formula & system & method & remark & ¹⁷O QCC (C_Q) [MHz] \\
\hline
amorphous gallium-zinc oxide (5:1 Ga:Zn) & O atom (bonded to 3 Ga; 3.87 Å from the defect) at an O vacancy (charge +2; the missing O was bonded to 4 Ga; nearest metals Ga at 2.0 Å, Ga at 2.1 Å, Ga at 2.3 Å, Ga at 2.4 Å and Ga at 3.6 Å) & LAK on r2SCAN geometries & such values missed their lab check; a learned potential made the glass & 5.44 \\
amorphous In-Ga-Zn oxide (In:Ga:Zn = 2:3:1) & O atom (bonded to 2 Ga; 1.59 Å from the defect) at interstitial H (charge +1; as a hydroxyl; nearest metals Ga at 2.5 Å, In at 2.6 Å, Zn at 2.7 Å, In at 2.8 Å and Ga at 2.8 Å) & HSE06 on r2SCAN geometries & such values missed their lab check; a learned potential made the glass & 3.96 \\
amorphous In-Ga oxide (In:Ga = 2:1) & O atom (bonded to 3 In and 1 Ga; 2.79 Å from the defect) at an O vacancy holding one H (charge -1; as H on metal; the missing O was bonded to 2 In and 2 Ga; nearest metals In at 1.9 Å, Ga at 2.1 Å, In at 2.2 Å, Ga at 2.3 Å and Ga at 3.4 Å) & HSE06 on r2SCAN geometries & such values missed their lab check; a learned potential made the glass; it may ionize in a larger cell; metals trap two of the electrons, and in HSE06 such forms are almost never as stable as charge +1; includes a lasting rearrangement of the glass & 3.11 \\
amorphous indium-gallium oxide (1:5 In:Ga) & O atom (bonded to 3 Ga; 2.65 Å from the defect) at an O vacancy (charge 0; the missing O was bonded to 3 Ga; nearest metals Ga at 1.5 Å, Ga at 1.6 Å, Ga at 2.3 Å, In at 3.5 Å and Ga at 3.7 Å) & LAK on r2SCAN geometries & such values missed their lab check; a learned potential made the glass & 4.03 \\
amorphous Ga-Zn oxide (Ga:Zn = 1:1) & O atom (bonded to 2 Ga and 1 Zn at 1.83 to 1.98 Å) (the higher in coupling of 2 such), defect-free, quenched sample 6 & LAK on r2SCAN geometries & such values missed their lab check; a learned potential made the glass & 4.54 \\
amorphous In-Ga-Zn oxide (In:Ga:Zn = 3:2:1) & O atom (bonded to 4 In; 3.63 Å from the defect) at an O vacancy (charge 0; the missing O was bonded to 3 In and 1 Zn; nearest metals In at 1.9 Å, Zn at 1.9 Å, In at 2.1 Å, In at 3.2 Å and Zn at 3.5 Å) & HSE06 on r2SCAN geometries & such values missed their lab check; a learned potential made the glass; it may ionize in a larger cell & 2.54 \\